Relaxed structures from a DFT study of an O vacancy near the interface of HfO2 on Ga-terminated GaAs(001)

They can include metastable forms and reference structures, such as a clean host or a free molecule. Learned potentials proposed many of the starting structures, and made any amorphous part.

A periodic cell (As80Ga96H4Hf76O173, charge +2), relaxed in HSE06:
429
Lattice="11.3358 11.3358 0 -11.3358 11.3358 0 0.2078 -0.655 27.7449" pbc="T T T"
Ga -5.869 8.244 0.208
Ga 5.524 8.362 0.234
Ga -7.968 10.827 0.168
Ga 3.354 10.891 0.209
Ga 8.306 11.707 0.219
Ga -0.268 14.403 0.345
Ga -0.272 3.063 0.373
Ga 5.911 14.017 0.414
Ga 2.497 16.865 0.431
Ga 2.507 5.578 0.472
Ga 0.395 8.169 0.588
Ga -2.619 11.18 0.556
Ga -5.71 14.415 0.571
Ga 0.435 19.51 0.558
Ga -2.657 5.578 0.77
Ga -2.608 16.952 0.766
As 7.2 9.795 1.531
As -4.158 9.626 1.633
As -6.962 12.622 1.61
As -1.4 1.383 1.742
As 4.229 6.909 1.747
As 4.353 12.627 1.66
As -9.634 9.832 1.762
As 1.684 9.823 1.77
As -1.314 12.725 1.818
As 4.202 18.187 1.759
As 1.355 4.075 1.899
As 1.34 15.397 1.895
As 7.159 15.47 1.93
As -1.2 7.017 2.02
As -4.134 15.539 1.981
As -1.182 18.404 2.01
Ga -5.494 11.198 3.095
Ga 5.809 11.183 3.079
Ga -11.206 11.263 3.069
Ga -5.627 5.575 3.228
Ga 8.597 8.548 3.166
Ga 0.197 11.224 3.162
Ga -8.407 14.018 3.165
Ga 2.934 13.999 3.157
Ga 2.924 19.673 3.246
Ga -2.74 2.717 3.295
Ga 5.694 5.657 3.267
Ga 2.923 8.346 3.262
Ga -2.705 8.438 3.277
Ga -2.756 14.024 3.334
Ga 0.117 5.541 3.414
Ga 0.112 16.896 3.391
As -4.173 6.99 4.618
As 7.192 7.062 4.588
As -6.953 9.809 4.553
As 4.377 9.813 4.575
As -1.27 9.871 4.618
As -9.82 12.618 4.576
As -4.173 12.584 4.64
As 1.536 12.633 4.623
As 7.164 12.595 4.606
As -7.01 15.471 4.602
As 4.314 15.457 4.606
As -1.275 21.229 4.578
As -1.35 4.124 4.722
As 1.552 6.975 4.734
As -1.353 15.472 4.708
As 1.552 18.313 4.728
Ga -5.568 8.416 6.033
Ga 5.769 8.429 6.038
Ga -8.399 11.199 6.002
Ga 2.951 11.197 6.034
Ga 8.624 11.253 6.038
Ga 5.767 14.048 6.015
Ga -5.579 14.065 6.029
Ga 0.086 19.77 6.04
Ga 0.12 2.698 6.05
Ga 2.961 5.544 6.101
Ga -2.78 5.565 6.08
Ga 0.1 8.416 6.074
Ga -2.702 11.233 6.071
Ga 0.111 14.041 6.059
Ga -2.787 16.933 6.054
Ga 2.963 16.877 6.093
As -1.342 6.993 7.447
As -4.15 9.817 7.439
As 7.196 9.832 7.433
As -6.987 12.632 7.41
As 4.36 12.638 7.427
As -1.337 18.341 7.432
As -1.3 1.311 7.479
As -4.179 4.132 7.487
As 1.528 4.113 7.452
As -6.964 6.993 7.474
As 4.381 6.991 7.473
As -9.818 9.819 7.471
As 1.521 9.817 7.492
As -1.305 12.654 7.489
As -4.174 15.487 7.474
As 1.521 15.459 7.454
Ga 2.976 2.722 8.846
Ga 0.087 5.544 8.821
Ga -5.567 11.242 8.849
Ga 2.972 14.063 8.847
Ga 0.082 16.892 8.818
Ga 0.098 -0.104 8.916
Ga -2.719 2.724 8.904
Ga -5.567 5.582 8.918
Ga 5.765 5.581 8.922
Ga -8.406 8.39 8.901
Ga -2.761 8.399 8.863
Ga 2.941 8.386 8.907
Ga 8.578 8.408 8.851
Ga 0.093 11.229 8.923
Ga 5.78 11.242 8.856
Ga -2.728 14.072 8.902
As 1.509 6.9 10.25
As 1.584 1.328 10.264
As 4.342 4.136 10.302
As -1.3 4.174 10.296
As -4.155 7.023 10.322
As 7.184 7.029 10.307
As -6.96 9.834 10.284
As -1.396 9.817 10.285
As 4.382 9.834 10.288
As 9.949 9.817 10.283
As -4.163 12.636 10.289
As 7.187 12.628 10.3
As 1.577 12.666 10.263
As -1.31 15.524 10.291
As 4.34 15.483 10.299
As 1.501 18.246 10.255
Ga 0.222 2.792 11.648
Ga 0.026 8.313 11.569
Ga 0.202 14.125 11.635
Ga 0.019 19.652 11.585
Ga 2.897 5.508 11.746
Ga -2.719 5.608 11.705
Ga -8.349 11.27 11.707
Ga 2.978 11.264 11.702
Ga -5.558 14.064 11.707
Ga 5.778 14.066 11.691
Ga 2.897 16.855 11.745
Ga -2.732 16.956 11.704
Ga -5.56 8.461 11.76
Ga 5.783 8.455 11.755
Ga -2.855 11.168 11.777
Ga 8.502 11.164 11.787
As -1.221 1.335 12.905
As -9.814 9.703 12.862
As 1.513 9.698 12.859
As -1.249 12.675 12.895
As 4.342 6.991 13.046
As -4.146 4.203 13.107
As -6.993 6.996 13.067
As -4.157 15.559 13.111
As -1.352 7.006 13.155
As -6.945 12.696 13.19
As 4.385 12.703 13.171
As 1.519 15.44 13.248
As -1.381 18.354 13.167
As 1.527 4.109 13.274
As 7.078 9.8 13.347
As -4.274 9.812 13.351
Ga -0.168 10.878 14.064
Ga 11.196 10.884 14.091
Ga -2.736 13.972 14.246
Ga -2.715 2.626 14.251
Ga 2.794 8.291 14.384
Ga 2.767 19.613 14.393
Ga 5.576 5.479 14.481
Ga 0.282 5.841 14.517
Ga 5.584 16.789 14.467
Ga 0.262 17.159 14.478
Ga 3.258 14.312 14.642
Ga 3.271 2.974 14.662
Ga -2.619 8.495 14.659
Ga 8.712 8.506 14.715
Ga -5.338 11.652 14.739
Ga 6.023 11.663 14.676
O -1.519 9.951 14.947
O -3.787 12.647 14.928
O 7.61 12.594 14.91
O 9.837 9.957 14.963
O 1.663 6.97 15.082
O 1.6 18.326 15.057
O 4.297 4.381 15.319
O 4.278 15.723 15.297
H 3.354 9.278 15.444
H -8.043 9.29 15.475
O 0.55 11.224 15.732
O -10.732 11.194 15.759
O -2.281 2.968 16.047
O -2.276 14.31 16.035
O -5.361 6.01 16.184
O 5.94 6.094 16.183
O -8.194 13.312 16.168
O 3.107 13.389 16.188
O -0.249 5.45 16.275
O -3.078 7.757 16.327
O -0.212 16.758 16.252
O 8.211 7.805 16.381
O -0.398 8.129 16.489
O 5.828 12.19 16.467
O -0.465 19.437 16.51
O -5.488 12.105 16.559
O -5.824 9.016 16.724
O 5.501 9.128 16.815
Hf -0.86 10.188 16.948
Hf 10.492 10.189 16.96
Hf 1.647 12.255 17.028
Hf -3.497 12.804 17.017
Hf 7.835 12.791 17.011
O 0.791 2.761 17.148
Hf 1.44 7.034 17.14
Hf -9.638 12.24 17.064
Hf 1.352 18.296 17.123
O 3.427 18.534 17.061
O 3.5 7.278 17.173
O -2.57 11.149 17.209
O 3.32 11.137 17.15
O 8.778 11.153 17.212
O 0.76 14.098 17.161
Hf 4.223 16.558 17.248
Hf -0.914 3.817 17.28
Hf 4.237 5.266 17.257
O -7.96 11.095 17.341
Hf -0.934 15.164 17.282
Hf -4.868 7.521 17.421
Hf 6.395 7.583 17.485
O 2.211 5.159 17.636
O 2.198 16.455 17.639
Hf -7.57 9.172 17.692
O 1.713 8.995 17.803
O 1.67 20.277 17.762
Hf -1.574 7.311 17.865
Hf 3.807 9.348 17.855
Hf 4.547 12.724 17.939
Hf -1.634 18.686 17.921
Hf -6.757 12.769 18.028
O 0.051 0.282 18.202
O 0.04 11.606 18.198
O -2.07 5.301 18.297
O -7.269 14.827 18.273
O 4.076 14.808 18.285
O -2.087 16.658 18.285
O -2.171 2.343 18.577
O 6.546 13.296 18.625
O -4.748 13.404 18.6
O -2.152 13.676 18.563
O -6.017 6.127 18.681
O 5.347 6.08 18.711
O -1.039 9.145 18.731
O -1.03 20.504 18.754
Hf 1.981 3.575 18.865
O 0.218 6.941 18.857
O -3.409 7.785 18.866
O 7.893 7.843 18.907
Hf 1.968 14.871 18.855
O 0.183 18.259 18.881
O -8.874 12.901 18.992
O 2.473 12.857 18.967
O -0.073 3.86 19.196
O 4.898 11.161 19.157
O -0.088 15.203 19.197
O -6.398 8.551 19.291
O 5.002 8.473 19.354
O -6.435 11.575 19.558
Hf 0.872 8.963 19.666
Hf 0.893 20.32 19.659
Hf -0.776 12.48 19.831
Hf -0.741 1.144 19.855
O 2.528 18.663 20.034
O 2.517 7.323 20.07
O -8.637 10.089 20.08
O 2.691 10.081 20.071
Hf -1.722 4.696 20.182
Hf -1.733 16.055 20.171
Hf -3.71 13.476 20.314
Hf 7.65 13.455 20.285
O -2.54 11.803 20.418
O 8.83 11.803 20.445
Hf -6.837 6.787 20.51
Hf 4.489 6.779 20.509
O 2.282 4.575 20.622
O 2.232 15.919 20.585
O 0.192 10.742 20.678
O 0.208 22.09 20.672
O -3.64 4.109 20.818
Hf -3.414 8.058 20.803
Hf 7.918 8.091 20.847
Hf -6.509 10.021 20.772
Hf 4.853 10.005 20.79
O -3.644 15.484 20.809
O 0.8 1.88 21.068
O -1.6 2.762 21.095
O -2.095 6.528 21.094
Hf -9.014 11.794 21.135
O 0.754 13.213 21.057
O -1.649 14.097 21.082
O -2.096 17.886 21.082
O -4.585 9.691 21.233
Hf 2.254 11.761 21.155
O 5.008 4.813 21.27
O -4.894 6.809 21.311
O 6.42 6.861 21.319
O 6.756 9.72 21.303
O 4.986 16.121 21.275
O -0.198 5.098 21.543
Hf 1.442 6.387 21.509
O 0.442 8.179 21.526
O -0.225 16.429 21.549
Hf 1.413 17.732 21.452
O 0.444 19.528 21.506
O -2.103 9.395 21.6
O 9.233 9.416 21.647
O 3.464 13.527 21.709
O 6.715 12.506 21.796
O -7.806 13.515 21.787
O -6.953 8.336 21.947
O -4.585 12.508 21.852
O 4.357 8.363 21.953
O 4.106 11.271 22.137
Hf -3.299 10.948 22.238
O -7.225 11.203 22.246
Hf 3.36 15.413 22.219
Hf 3.436 4.085 22.273
Hf 8.06 10.981 22.278
Hf -0.05 3.147 22.445
Hf -4.687 4.972 22.376
Hf -0.118 14.476 22.439
Hf -4.662 16.4 22.356
O 3.183 17.561 22.411
O 3.207 6.231 22.462
Hf -0.304 9.853 22.612
Hf -0.268 21.216 22.616
O -9.74 10.792 22.761
O 1.559 10.765 22.789
Hf -1.323 6.302 23.068
Hf -1.316 17.677 23.075
O 1.662 3.899 23.245
O -1.493 11.513 23.176
O 9.892 11.53 23.18
O 1.605 15.188 23.229
O -3.375 6.217 23.329
O -3.372 17.695 23.314
Hf -6.659 12.742 23.413
Hf 4.684 12.812 23.37
O -4.994 14.51 23.408
O 0.653 6.436 23.542
O 0.669 17.758 23.507
O -1.411 4.251 23.556
O 6.344 14.383 23.569
O -1.475 15.594 23.555
O -1.277 8.309 23.703
O -1.216 19.675 23.733
Hf -7.217 7.625 23.82
Hf 4.128 7.69 23.839
O 0.344 2.003 24.036
O -5.784 5.595 24.032
O 5.538 5.698 24.024
O 0.223 13.332 24.049
O -3.729 10.248 24.051
O 7.611 10.339 24.099
O 3.878 14.734 24.178
O 3.928 3.424 24.251
O 4.299 9.812 24.435
O -5.322 7.932 24.532
O 2.258 8.32 24.54
O -6.973 9.752 24.472
O -8.344 12.446 24.544
O 2.927 12.455 24.492
O 2.283 19.634 24.508
O 6.001 8.065 24.576
Hf -8.92 10.38 24.678
Hf 2.367 10.398 24.719
O 0.065 10.217 24.815
O 0.17 21.574 24.782
O 5.831 12.076 24.857
O -5.354 12.17 24.923
Hf -0.774 0.724 25.137
Hf 1.921 2.936 25.1
Hf -0.867 12.042 25.136
Hf -4.245 13.898 25.111
Hf 1.884 14.226 25.066
O 3.326 6.181 25.248
O 3.323 17.454 25.203
O -2.197 2.17 25.311
O -1.737 6.307 25.293
Hf -3.961 6.475 25.27
Hf 7.375 6.619 25.254
Hf -5.139 9.737 25.276
Hf 6.117 9.931 25.297
Hf 7.12 13.692 25.311
O -1.706 17.653 25.279
Hf 1.368 6.589 25.42
O -2.317 13.467 25.384
O -3.602 15.836 25.448
Hf 1.382 17.908 25.392
O -3.566 4.385 25.53
Hf -1.48 4.245 25.571
O 0.62 4.587 25.599
Hf -1.475 8.728 25.598
Hf -1.486 15.648 25.571
O 0.577 15.917 25.581
Hf -1.416 20.15 25.63
Hf 4.715 4.803 25.679
Hf 4.712 16.004 25.656
O -3.414 8.339 26.097
O 8.006 8.383 26.116
O 0.467 13.1 26.448
O 0.526 1.816 26.463
O 9.591 10.691 26.472
O 0.101 19.256 26.55
O 0.05 7.911 26.569
O -8.867 10.598 26.603
O -1.857 10.607 26.558
O 2.443 10.64 26.636
O -5.535 14.438 26.631
O 5.723 14.404 26.629
O 3.057 15.192 26.634
O 3.13 3.909 26.692
O -5.508 6.201 26.674
O 5.86 6.288 26.691
O -6.22 9.237 27.203
O 5.072 9.302 27.181
O 7.289 12.245 27.19
H -3.115 5.931 27.508
O 1.766 6.328 27.526
H -3.095 17.228 27.465
O 1.782 17.639 27.5
O -1.298 3.746 27.58
O -1.322 15.059 27.57

A periodic cell (As80Ga96H4Hf76O173, charge +1, net moment 1 μB), relaxed in HSE06:
429
Lattice="11.3358 11.3358 0 -11.3358 11.3358 0 0.2078 -0.655 27.7449" pbc="T T T"
Ga -5.855 8.266 0.234
Ga 5.525 8.354 0.236
Ga -7.968 10.832 0.186
Ga 3.359 10.883 0.218
Ga 8.305 11.708 0.224
Ga -0.272 3.064 0.377
Ga -3.017 11.56 0.361
Ga 5.911 14.019 0.42
Ga -0.284 14.384 0.359
Ga 2.494 16.867 0.442
Ga 2.515 5.574 0.474
Ga -5.44 14.119 0.464
Ga 0.392 8.171 0.59
Ga 0.424 19.505 0.566
Ga -2.655 5.581 0.77
Ga -2.616 16.928 0.771
As 7.201 9.791 1.534
As -4.166 9.681 1.586
As -6.957 12.605 1.617
As -1.401 1.382 1.746
As 4.224 6.909 1.746
As 4.353 12.628 1.665
As -9.646 9.825 1.767
As 1.681 9.823 1.769
As -1.381 12.7 1.762
As 4.194 18.191 1.758
As 1.355 4.075 1.899
As 1.334 15.392 1.894
As 7.156 15.477 1.933
As -1.205 7.025 2.019
As -4.136 15.499 1.958
As -1.191 18.391 2.01
Ga -5.521 11.163 3.078
Ga 0.149 11.237 3.107
Ga 5.809 11.181 3.079
Ga -11.207 11.256 3.074
Ga -8.395 14.004 3.14
Ga -5.637 5.584 3.227
Ga 5.696 5.62 3.227
Ga -2.731 8.479 3.221
Ga 8.595 8.536 3.168
Ga 2.924 13.999 3.158
Ga -2.743 2.721 3.293
Ga 2.922 8.347 3.258
Ga -2.73 14.031 3.31
Ga 2.916 19.67 3.251
Ga 0.112 5.545 3.406
Ga 0.106 16.886 3.394
As -4.174 7.009 4.596
As 7.181 7.04 4.571
As -6.967 9.802 4.568
As 4.375 9.812 4.574
As -1.283 9.876 4.596
As -9.82 12.62 4.571
As -4.176 12.581 4.606
As 1.511 12.623 4.598
As 7.163 12.596 4.606
As -7.012 15.461 4.59
As 4.31 15.457 4.605
As -1.282 21.224 4.58
As -1.353 4.127 4.721
As 1.549 6.976 4.73
As -1.352 15.466 4.719
As 1.544 18.308 4.73
Ga 0.119 2.697 6.042
Ga -5.573 8.413 6.029
Ga 5.769 8.417 6.024
Ga -8.408 11.198 6.002
Ga -2.716 11.24 6.047
Ga 2.935 11.199 6.016
Ga 8.622 11.25 6.037
Ga 5.763 14.049 6.011
Ga -5.571 14.051 6.005
Ga -2.79 16.929 6.048
Ga 0.081 19.766 6.041
Ga 2.963 5.538 6.086
Ga -2.789 5.578 6.062
Ga 0.088 8.423 6.054
Ga 0.112 14.036 6.055
Ga 2.959 16.875 6.093
As 1.526 4.113 7.446
As -1.346 6.997 7.438
As -4.151 9.819 7.431
As 7.191 9.825 7.426
As -6.988 12.633 7.403
As 4.351 12.636 7.417
As -1.344 18.339 7.432
As -1.303 1.311 7.476
As -4.18 4.138 7.479
As -6.965 6.99 7.475
As 4.377 6.987 7.467
As -9.826 9.819 7.474
As 1.513 9.816 7.482
As -1.311 12.649 7.481
As -4.18 15.481 7.466
As 1.521 15.454 7.455
Ga 2.976 2.722 8.838
Ga 0.084 5.547 8.81
Ga 8.575 8.408 8.849
Ga -5.569 11.242 8.841
Ga 5.773 11.24 8.845
Ga 2.973 14.061 8.845
Ga 0.079 16.89 8.814
Ga 0.093 -0.104 8.915
Ga -2.722 2.727 8.896
Ga -5.569 5.581 8.916
Ga 5.763 5.577 8.913
Ga -8.408 8.391 8.898
Ga -2.764 8.402 8.854
Ga 2.937 8.386 8.896
Ga 0.088 11.229 8.914
Ga -2.73 14.071 8.893
As 1.505 6.902 10.244
As 1.582 1.331 10.261
As 4.339 4.137 10.298
As -1.302 4.177 10.291
As -4.154 7.025 10.319
As 7.18 7.028 10.304
As -6.961 9.835 10.282
As -1.398 9.817 10.282
As 4.378 9.833 10.283
As 9.945 9.817 10.283
As -4.164 12.636 10.286
As 7.182 12.628 10.292
As 1.575 12.664 10.259
As -1.313 15.522 10.289
As 4.34 15.482 10.299
As 1.499 18.245 10.253
Ga 0.22 2.795 11.645
Ga 0.024 8.314 11.567
Ga 0.203 14.126 11.632
Ga 0.017 19.652 11.585
Ga 2.893 5.51 11.741
Ga -2.72 5.611 11.704
Ga -8.349 11.272 11.703
Ga 2.976 11.264 11.699
Ga -5.558 14.066 11.702
Ga 5.779 14.066 11.69
Ga 2.898 16.856 11.742
Ga -2.733 16.957 11.702
Ga -5.56 8.462 11.757
Ga 5.781 8.456 11.752
Ga -2.855 11.17 11.773
Ga 8.497 11.166 11.784
As -1.224 1.338 12.903
As -9.815 9.706 12.861
As 1.511 9.698 12.859
As -1.248 12.677 12.894
As 4.34 6.991 13.043
As -4.147 4.206 13.108
As -6.993 6.998 13.066
As -4.158 15.561 13.111
As -1.353 7.008 13.158
As -6.945 12.699 13.187
As 4.385 12.703 13.171
As 1.521 15.441 13.246
As -1.382 18.354 13.168
As 1.524 4.112 13.272
As -4.274 9.814 13.35
As 7.076 9.8 13.348
Ga -0.168 10.88 14.066
Ga 11.195 10.887 14.09
Ga -2.732 13.977 14.244
Ga -2.715 2.629 14.253
Ga 2.793 8.291 14.384
Ga 2.768 19.618 14.392
Ga 5.576 5.484 14.482
Ga 0.28 5.843 14.522
Ga 5.584 16.795 14.47
Ga 0.264 17.16 14.477
Ga 3.261 14.316 14.641
Ga 3.272 2.979 14.658
Ga -2.621 8.499 14.663
Ga 8.712 8.506 14.72
Ga -5.335 11.658 14.734
Ga 6.023 11.665 14.679
O -1.518 9.953 14.95
O -3.781 12.649 14.925
O 7.611 12.597 14.911
O 9.839 9.956 14.963
O 1.664 6.969 15.086
O 1.601 18.33 15.057
O 4.296 4.385 15.319
O 4.279 15.727 15.299
H 3.357 9.276 15.442
H -8.038 9.289 15.476
O 0.554 11.226 15.733
O -10.732 11.199 15.757
O -2.28 2.972 16.048
O -2.272 14.316 16.033
O -5.362 6.018 16.188
O 5.939 6.099 16.185
O -8.195 13.317 16.163
O 3.11 13.387 16.184
O -0.253 5.453 16.279
O -3.08 7.762 16.332
O -0.204 16.756 16.251
O 8.209 7.808 16.388
O -0.395 8.132 16.491
O 5.832 12.19 16.471
O -0.467 19.436 16.511
O -5.485 12.113 16.552
O -5.826 9.021 16.732
O 5.5 9.13 16.825
Hf -0.856 10.189 16.952
Hf 10.498 10.189 16.961
Hf 1.653 12.258 17.029
Hf -3.491 12.808 17.016
Hf 7.839 12.792 17.014
O 0.792 2.765 17.149
Hf 1.442 7.037 17.146
Hf -9.637 12.246 17.062
Hf 1.353 18.298 17.124
O 3.428 18.538 17.068
O 3.5 7.281 17.181
O 3.325 11.136 17.153
O -2.565 11.153 17.207
O 8.783 11.153 17.21
O 0.765 14.098 17.165
Hf -0.914 3.817 17.287
Hf 4.236 5.268 17.26
O -7.96 11.098 17.33
Hf -0.928 15.165 17.285
Hf 4.225 16.561 17.253
Hf -4.872 7.526 17.433
Hf 6.393 7.585 17.495
O 2.211 5.161 17.64
O 2.201 16.456 17.645
Hf -7.571 9.179 17.704
O 1.713 8.997 17.809
O 1.669 20.28 17.76
Hf -1.573 7.311 17.866
Hf 3.807 9.351 17.87
Hf 4.552 12.721 17.947
Hf -1.634 18.691 17.928
Hf -6.753 12.769 18.023
O 0.055 0.284 18.201
O 0.047 11.606 18.199
O -2.068 5.304 18.305
O -7.266 14.828 18.272
O 4.081 14.808 18.285
O -2.082 16.66 18.287
O -2.164 2.341 18.572
O 6.553 13.296 18.63
O -4.741 13.408 18.597
O -2.141 13.679 18.558
O -6.015 6.124 18.687
O 5.346 6.077 18.715
O -1.037 9.146 18.734
O -1.025 20.508 18.756
Hf 1.984 3.577 18.872
O 0.217 6.943 18.858
O -3.405 7.782 18.871
O 7.892 7.845 18.916
Hf 1.975 14.874 18.866
O 0.186 18.263 18.877
O -8.869 12.903 18.988
O 2.483 12.859 18.965
O -0.069 3.863 19.201
O 4.901 11.156 19.162
O -0.08 15.212 19.198
O -6.393 8.544 19.293
O 5.004 8.468 19.362
O -6.418 11.557 19.532
Hf 0.873 8.963 19.675
Hf 0.898 20.318 19.662
Hf -0.764 12.482 19.834
Hf -0.735 1.145 19.856
O 2.53 18.669 20.042
O 2.516 7.326 20.078
O -8.63 10.091 20.071
O 2.696 10.081 20.073
Hf -1.717 4.705 20.194
Hf -1.727 16.058 20.175
Hf -3.697 13.477 20.311
Hf 7.659 13.46 20.291
O -2.526 11.802 20.413
O 8.837 11.804 20.444
Hf -6.832 6.788 20.523
Hf 4.489 6.774 20.519
O 2.29 4.58 20.623
O 2.248 15.926 20.589
O 0.198 10.746 20.683
O 0.217 22.091 20.672
O -3.633 4.114 20.828
Hf -3.406 8.058 20.81
Hf -6.498 10.022 20.77
Hf 4.854 9.999 20.801
O -3.635 15.483 20.817
Hf 7.915 8.086 20.858
O 0.802 1.882 21.069
O -1.596 2.764 21.093
O -2.089 6.529 21.109
Hf -9.018 11.788 21.142
O 0.768 13.222 21.051
O -1.636 14.099 21.08
O -2.09 17.889 21.079
O -4.571 9.698 21.208
Hf 2.261 11.763 21.162
O 5.013 4.806 21.276
O -4.887 6.813 21.316
O 6.419 6.853 21.324
O 6.758 9.719 21.308
O 5 16.126 21.284
O -0.191 5.1 21.549
Hf 1.444 6.387 21.521
O 0.442 8.179 21.535
O -0.215 16.439 21.544
Hf 1.424 17.735 21.466
O 0.446 19.53 21.507
O -2.093 9.387 21.612
O 9.236 9.415 21.645
O 3.467 13.532 21.717
O -4.572 12.511 21.84
O 6.729 12.509 21.796
O -7.815 13.515 21.785
O -6.939 8.342 21.952
O 4.358 8.359 21.961
O 4.115 11.276 22.139
Hf -3.291 10.947 22.235
O -7.22 11.211 22.23
Hf 3.376 15.418 22.232
Hf 3.439 4.082 22.281
Hf 8.066 10.981 22.279
Hf -0.05 3.148 22.45
Hf -4.677 4.979 22.394
Hf -0.101 14.486 22.439
Hf -4.662 16.389 22.37
O 3.197 17.569 22.417
O 3.214 6.229 22.466
Hf -0.296 9.854 22.629
Hf -0.266 21.216 22.62
O -9.734 10.785 22.765
O 1.574 10.758 22.787
Hf -1.319 6.315 23.093
Hf -1.312 17.681 23.077
O 1.661 3.901 23.245
O -1.491 11.505 23.184
O 9.896 11.53 23.178
O 1.615 15.212 23.228
O -3.375 6.241 23.342
O -3.371 17.699 23.308
Hf -6.665 12.741 23.419
Hf 4.682 12.814 23.384
O -5.005 14.496 23.414
O 0.661 6.438 23.549
O -1.461 15.605 23.549
O 0.673 17.771 23.512
O -1.416 4.253 23.552
O 6.344 14.385 23.57
O -1.26 8.325 23.743
O -1.217 19.68 23.734
Hf -7.209 7.638 23.834
Hf 4.132 7.678 23.852
O 0.341 2.004 24.039
O -5.782 5.602 24.04
O 5.544 5.685 24.036
O -3.76 10.227 24.019
O 0.252 13.337 24.032
O 7.616 10.332 24.097
O 3.882 14.739 24.189
O 3.924 3.417 24.254
O 4.308 9.807 24.436
O -6.977 9.767 24.468
O -8.348 12.443 24.545
O 2.936 12.457 24.497
O 2.286 19.638 24.518
O -5.33 7.943 24.57
O 6.006 8.057 24.576
O 2.27 8.316 24.557
Hf -8.925 10.381 24.697
Hf 2.376 10.4 24.727
O 0.102 10.238 24.819
O 0.168 21.575 24.784
O -5.354 12.148 24.897
O 5.84 12.074 24.858
Hf -0.776 0.724 25.142
Hf 1.92 2.94 25.105
Hf -0.85 12.056 25.142
Hf -4.231 13.875 25.111
Hf 1.887 14.24 25.071
O 3.329 17.464 25.211
O -2.201 2.165 25.307
O 3.336 6.165 25.255
O -1.73 6.285 25.296
Hf -3.951 6.493 25.29
Hf 7.376 6.61 25.254
Hf -5.148 9.769 25.289
Hf 6.124 9.923 25.299
Hf 7.119 13.696 25.316
O -1.711 17.66 25.275
Hf 1.377 6.589 25.432
O -2.283 13.504 25.353
O -3.602 15.829 25.428
Hf 1.386 17.911 25.401
O -3.57 4.385 25.529
Hf -1.481 4.242 25.57
O 0.622 4.58 25.599
Hf -1.465 8.79 25.635
Hf -1.487 15.647 25.572
O 0.581 15.924 25.574
Hf -1.422 20.147 25.632
Hf 4.732 4.771 25.701
Hf 4.721 16.02 25.674
O -3.393 8.353 26.101
O 7.999 8.383 26.117
O 0.479 13.118 26.445
O 0.521 1.813 26.465
O -1.878 10.683 26.482
O 9.588 10.689 26.474
O 0.054 7.921 26.573
O -8.872 10.601 26.617
O 2.46 10.649 26.64
O -5.509 14.395 26.623
O 5.721 14.404 26.635
O 3.062 15.204 26.639
O 0.096 19.256 26.554
O 3.13 3.904 26.69
O -5.498 6.206 26.693
O 5.867 6.277 26.696
O -6.252 9.227 27.194
O 5.077 9.295 27.183
O 7.291 12.249 27.196
H -3.112 5.931 27.502
O 1.76 6.32 27.529
H -3.08 17.209 27.456
O 1.773 17.637 27.505
O -1.303 3.741 27.58
O -1.307 15.065 27.564
